We ran PBEsol on the (010) surface of Y6Zn5Al in Cmmm (22.5 Å film) and found that its work function Φ is 3.55 eV.